Calculated properties

Q: What does r²SCAN-L give for tetragonal Bi2Pd?
A: The density of states within about 0.2 eV of the Fermi energy is 0.450 states/eV per atom and the mean Fermi velocity ⟨vF⟩ is 8.014 10⁵ m/s.

Task: estimate the rVV10 result for MoSSe (space group P21/m).
Answer: density of states within about 0.2 eV of the Fermi energy 0.290 states/eV per atom

Task: estimate the r²SCAN+SOC result for PdGeTe (space group Pmn21).
Answer: density of states within about 0.2 eV of the Fermi energy 0.345 states/eV per atom

Q: What does GGA-PBEsol give for Mg2In3 (space group R-3m) (remark: doubtful)?
A: The density of states within about 0.2 eV of the Fermi energy is 0.369 states/eV per atom.

Task: estimate the AM05 result for PdNi2InSb (space group P3m1).
Answer: density of states within about 0.2 eV of the Fermi energy 0.531 states/eV per atom

Q: What does DFT-LDA give for RhGeO4 (space group Cmmm) ([010] axis strained by +2%, remaining dimensions unchanged)?
A: The density of states within about 0.2 eV of the Fermi energy is 0.504 states/eV per atom, the energy difference ΔE with respect to the unstrained lattice is 6.896 meV atom⁻¹ and the σ (uniaxial, tension positive) is 10.80 GPa.

Task: estimate the HSE result for Sn3Si6C (space group Imm2) (under biaxial strain of +2% in the (001) plane).
Answer: density of states within about 0.2 eV of the Fermi energy 0.087 states/eV per atom, energy difference ΔE with respect to the unstrained lattice 7.533 meV atom⁻¹ and mean biaxial stress (tension positive) 2.788 GPa

Q: What does mBEEF give for Zr7Au (space group P4/mmm)?
A: The density of states within about 0.2 eV of the Fermi energy is 1.214 states/eV per atom.

Task: estimate the r²SCAN result for Ru2GaP (space group P4/mmm).
Answer: density of states within about 0.2 eV of the Fermi energy 0.189 states/eV per atom, mean Fermi velocity ⟨vF⟩ 8.155 10⁵ m/s, orientationally averaged unscreened plasma frequency 6.306 eV, ab-plane unscreened plasma frequency 6.762 eV, intraband plasma energy for polarisation parallel to the c axis 5.277 eV and direction-averaged ρλ 12.42 10⁻¹⁶ Ω m²

Q: What does HSE give for Ga2AlN2P (space group P3m1) (+2% biaxial strain in the (11-20) plane)?
A: The density of states within about 0.2 eV of the Fermi energy is 0.043 states/eV per atom.

Task: estimate the GGA-PBEsol result for TaTiSi2 (space group Amm2) (lattice fixed to that of ZrTiSi2).
Answer: density of states within about 0.2 eV of the Fermi energy 0.654 states/eV per atom, mean Fermi velocity ⟨vF⟩ 3.727 10⁵ m/s, orientationally averaged unscreened plasma frequency 4.358 eV and direction-averaged ρλ 11.73 10⁻¹⁶ Ω m²

Task: estimate the HSE result for Ga3NAs2 (space group P3m1) (under biaxial strain of +1.2% in the (10-10) plane).
Answer: density of states within about 0.2 eV of the Fermi energy 0.065 states/eV per atom, energy difference ΔE with respect to the unstrained lattice 2.682 meV atom⁻¹ and mean biaxial stress (tension positive) 1.855 GPa